Simulation summary

At the HSE06 ΔSCF on r2SCAN+rVV10 geometries level, a C atom (in C11H24HfN3; bonded to H, 2 C and Hf; one of 5 alike) of reacted HfCp(NMe2)3 (split into C9H17HfN2 (on O) and C2H7N (with H from the slab, with no bond to the surface)) on amorphous HfO2 surface at a coverage of 6.7 OH per nm² (0.84 nm⁻² coverage) (remark: not checked against measurements; one small patch, and a learned potential made the glass; other products may be lower) shows a core-level C 1s binding-energy shift (relative to C bonded to H, 2 C and Hf in gaseous HfCp(NMe2)3) of -1.67 eV.
According to RPBE ΔSCF on r2SCAN+rVV10 geometries, a C atom (in C3H5O2; bonded to 2 H and 2 C) of reacted EtCOOH (split into C3H5O2 (on Ta) and H (on Ta)) on distorted, bare (100) slab of cubic TaN (0.65 nm⁻² coverage) (remark: not checked against measurements; the thin slab distorts; the surface is metastable, as it has a lower form; the slab is probably too thin, so it may be 0.4 eV off; other products may be lower; the hole is probably overscreened in this small cell) has a core-level C 1s binding-energy shift (relative to C bonded to 2 H and 2 C in gaseous EtCOOH, after adding the adsorbate-free surface's work function) of -1.84 eV.
According to RPBE ΔSCF on r2SCAN+rVV10 geometries, a C atom (bonded to H, 2 C and Co; one of 5 alike) of intact adsorbed CoCp2 on clean Mo(110) surface (0.89 nm⁻² coverage) (remark: not checked against measurements; partly dissociated, with a bond stretched by over 18%) has a core-level C 1s binding-energy shift (relative to C bonded to 4 H in gaseous CH4, after adding the adsorbate-free surface's work function) of -2.05 eV.
At the r2SCAN ΔSCF on r2SCAN+rVV10 geometries level, a C atom (bonded to 2 H, C and Ru) of intact adsorbed RuCpEt(CO)2 on Ru(0001), with a quarter layer of O in hcp hollows (2×2) (coverage 0.99 per nm²) (remark: not checked against measurements; at best metastable, as a reacted form is lower) shows a core-level C 1s binding-energy shift (relative to C bonded to 2 H, C and Ru in gaseous RuCpEt(CO)2, after adding the adsorbate-free surface's work function) of -0.80 eV, an initial-state part of the C 1s shift (relative to C bonded to 2 H, C and Ru in gaseous RuCpEt(CO)2, after adding the adsorbate-free surface's work function) of 1.24 eV and a final-state (screening) part of the C 1s shift (relative to C bonded to 2 H, C and Ru in gaseous RuCpEt(CO)2, after adding the adsorbate-free surface's work function) of -2.04 eV.
At the PBEsol ΔSCF on r2SCAN+rVV10 geometries level, a C atom (in C3H9Si; bonded to 3 H and Si; C-Si 1.86 Å; one of 2 alike) of the adsorbed product of the step SiMe3(NMe2) → SiMe3* + NMe2* on bare GaN(10-10) (coverage 1.01 per nm²) (remark: not checked against measurements; the product may have lower forms) shows a core-level C 1s binding-energy shift (relative to C bonded to 3 H and Si in gaseous SiMe3(NMe2)) of -1.10 eV.
According to RPBE ΔSCF on r2SCAN+rVV10 geometries, a C atom (in C2H5; bonded to 3 H and C, and to Ru of the surface; one of 2 alike) of reacted GaEt3 (split into C2H5Ga (on Al and Ru) and 2 × C2H5 (on Ru)) on clean (110) surface of RuAl (1.00 nm⁻² coverage) (remark: not checked against measurements; other products may be lower) has a core-level C 1s binding-energy shift (relative to C bonded to 3 H and C in gaseous GaEt3, after adding the adsorbate-free surface's work function) of -0.43 eV.
According to PBEsol ΔSCF on r2SCAN+rVV10 geometries, a C atom (in CH3; bonded to 3 H, and to Ir of the surface) of the adsorbed product of the step NMe2* → NMe* + CH3* (earlier: NMe2 is adsorbed alone) on bare Ir(111) (coverage 0.98 per nm²) (remark: not checked against measurements; the product may have lower forms) has a core-level C 1s binding-energy shift (relative to C bonded to 3 H and N in gaseous HNMe2, after adding the adsorbate-free surface's work function) of -2.92 eV.
At the PBEsol ΔSCF on r2SCAN geometries level, the arsenic-boron pair (As_Si–B_C) in 4H-SiC (4H polytype, charge 0, on the C site with 4 Si at 1.89 Å and the Si site with 4 C at 1.89 to 1.90 Å, atom: C with 3 Si at 1.88 to 1.90 Å and 1 As at 1.94 Å, 1.9 Å from the defect) (remark: such values missed their lab check) shows a core-level C 1s binding-energy shift (relative to the same site in the perfect crystal) of 0.48 eV and a core-level C 1s binding-energy shift (relative to the mean over C's sites in the perfect crystal) of 0.51 eV.
At the RPBE ΔSCF on r2SCAN+rVV10 geometries level, a C atom (bonded to O and 2 C, and to Ni of the surface; one of 2 alike) of intact adsorbed hexafluoroacetylacetone (enol) on clean (110) surface of NiAl (1.08 nm⁻² coverage) (remark: not checked against measurements) shows a core-level C 1s binding-energy shift (relative to C bonded to O and 2 C in gaseous Hhfac, 1.31, 1.36 and 1.52 Å from its heavy neighbours, after adding the adsorbate-free surface's work function) of -3.54 eV.
According to r2SCAN ΔSCF on r2SCAN+rVV10 geometries, a C atom (in a molecule with no bond to the surface; bonded to 3 H and Si; one of 6 alike) of intact adsorbed SiMe3(NHSiMe3) on α-cristobalite SiO2(101) surface with 4.9 single silanol groups per nm² (0.61 nm⁻² coverage) (remark: not checked against measurements) has a core-level C 1s binding-energy shift (relative to C bonded to 3 H and Si in gaseous SiMe3(NHSiMe3)) of -0.18 eV, an initial-state part of the C 1s shift (relative to C bonded to 3 H and Si in gaseous SiMe3(NHSiMe3)) of 0.52 eV and a final-state (screening) part of the C 1s shift (relative to C bonded to 3 H and Si in gaseous SiMe3(NHSiMe3)) of -0.70 eV.
At the HSE06 ΔSCF on r2SCAN+rVV10 geometries level, a C atom (bonded to H and 2 C) of intact adsorbed acetylacetone (enol) on amorphous Al2O3 surface at a coverage of 7.2 F atoms per nm² (0.90 nm⁻² coverage) (remark: not checked against measurements; one small patch, and a learned potential made the glass; the surface is metastable, as it has a lower form) shows a core-level C 1s binding-energy shift (relative to C bonded to H and 2 C in gaseous Hacac) of 1.03 eV.
According to HSE06 ΔSCF on r2SCAN+rVV10 geometries, a C atom (in CO2; bonded to 2 O, and to Si of the surface) of reacted CO2 (inserted into a surface Si-Si bond) on dimerized Si(100) (2×1) with a monolayer of H, one on each dimer atom (0.85 nm⁻² coverage) (remark: not checked against measurements; other products may be lower; less sure, as electrons probably drifted into a level that the hole pulls down) has a core-level C 1s binding-energy shift (relative to C bonded to 2 O in gaseous CO2) of -5.57 eV.
At the PBEsol ΔSCF on r2SCAN+rVV10 geometries level, a C atom (bonded to 3 H and C) of intact adsorbed acetic acid on bare β-Si3N4(0001) (coverage 0.67 per nm²) (remark: not checked against measurements; the surface is metastable, as it has a lower form; at best metastable, as a reacted form is lower) shows a core-level C 1s binding-energy shift (relative to C bonded to 3 H and C in gaseous AcOH) of -1.18 eV.
According to r2SCAN ΔSCF on r2SCAN+rVV10 geometries, a C atom (bonded to H, 2 C and Pt, and to Zn of the surface) of intact adsorbed Pt(MeCp)Me3 on bare a-InGaZnO4 (0.86 nm⁻² coverage) (remark: not checked against measurements; one small patch, and a learned potential made the glass) has a core-level C 1s binding-energy shift (relative to C bonded to H, 2 C and Pt in gaseous Pt(MeCp)Me3, 1.41, 1.43 and 2.33 Å from its heavy neighbours) of 0.55 eV, an initial-state part of the C 1s shift (relative to C bonded to H, 2 C and Pt in gaseous Pt(MeCp)Me3, 1.41, 1.43 and 2.33 Å from its heavy neighbours) of 1.61 eV and a final-state (screening) part of the C 1s shift (relative to C bonded to H, 2 C and Pt in gaseous Pt(MeCp)Me3, 1.41, 1.43 and 2.33 Å from its heavy neighbours) of -1.06 eV.
According to RPBE ΔSCF on r2SCAN+rVV10 geometries, a C atom (bonded to H and 2 C, and to Ti of the surface; one of 3 alike) of intact adsorbed Pt(MeCp)Me3 on clean (001)-oriented C54 TiSi2 surface (0.64 nm⁻² coverage) (remark: not checked against measurements; the thin slab distorts; the surface is metastable, as it has a lower form; partly dissociated, with a bond stretched by over 18%; at best metastable, as a reacted form is lower) has a core-level C 1s binding-energy shift (relative to C bonded to H, 2 C and Pt in gaseous Pt(MeCp)Me3, 1.41, 1.43 and 2.33 Å from its heavy neighbours, after adding the adsorbate-free surface's work function) of -2.08 eV.
At the PBEsol ΔSCF on r2SCAN+rVV10 geometries level, a C atom (in C2H6GaO; bonded to 3 H and C) of the adsorbed product of the step O-GaEt2* + H2O → O-GaEt(OH)* + C2H6 (earlier: GaEt3 binds at O-H and loses Et as C2H6) on hydroxylated wurtzite ZnO(0001), with 5.6 bridging OH per nm² (coverage 0.92 per nm²) (remark: not checked against measurements; the slab has an unscreened polarization field; the product may have lower forms) shows a core-level C 1s binding-energy shift (relative to C bonded to 3 H and C in gaseous GaEt3) of -1.80 eV.